Calculations on an O atom (neighbours In at 2.10 Å (which has 6 O), Ga at 2.11 Å (5 O), In at 2.16 Å (6 O), In at 2.17 Å (6 O)) in amorphous oxide with a metal composition of In:Ga:Zn = 10:1:1 (defect-free, quenched sample 2, 1 eV broadening, energy scale calibrated to ZnO's measured peak) with r2SCAN with half a core hole (remark: not checked against measurements; a learned potential made the glass) yield a σ_peak (O K-edge absorption, 1st of 3 peaks) of 0.89 Mb, a peak absorption cross section at the oxygen K edge (2nd peak out of 3) of 1.20 Mb and a maximum cross-section of the 3rd of 3 peaks in the O K-edge absorption spectrum of 0.44 Mb. Calculations on an O atom (neighbours Ga at 1.84 Å (which has 4 O), Ga at 1.86 Å (4 O), In at 2.16 Å (6 O)) in amorphous oxide with a metal composition of In:Ga:Zn = 1:3:2 (defect-free, quenched sample 4, 1 eV broadening, energy scale calibrated to ZnO's measured peak) with r2SCAN with half a core hole (remark: not checked against measurements; a learned potential made the glass) yield a σ_peak (O K-edge absorption, 1st of 3 peaks) of 1.10 Mb, a peak absorption cross section at the oxygen K edge (2nd peak out of 3) of 1.27 Mb and a maximum cross-section of the 3rd of 3 peaks in the O K-edge absorption spectrum of 0.54 Mb.